r2SCAN predicts that La₂RuZn₃ (R-3m) has a volume of 19.8 Å³ per atom.

r²SCAN+D3(BJ) predicts that TaReS₃Se (P3m1) has a volume of 19.3 Å³ per atom.

PET-MAD-S 1.6+D3(BJ) (machine-learned potential) gives LaAlS₂ (P2₁/m) an elastic Debye temperature of 351.7 K.

PBEsol predicts that TaPd₂Ni (P4/mmm) has a volume of 14.1 Å³ per atom.

PBEsol gives ordered Cd₀.₈Mg₀.₂Te (I-4m2) (remark: doubtful) a static dielectric constant of 10.9.

r2SCAN gives ordered HfSi₀.₇₅Ge₀.₂₅ (Pm) a mean distance from Ge to its 9 nearest neighbours of 2.726 Å and a mean distance from Si to its 9 nearest neighbours of 2.694 Å.

PET-OMat-S (machine-learned potential) gives ordered CdS₀.₂₅Se₀.₇₅ (R3m) (ε_biax = +2% in the (0001) plane) a lowest optical phonon at the zone centre (negative if imaginary) of 29.31 cm⁻¹.

r2SCAN gives K₃MgCuBiO₆ (C2) a lowest optical phonon at the zone centre (negative if imaginary) of -48.78 cm⁻¹.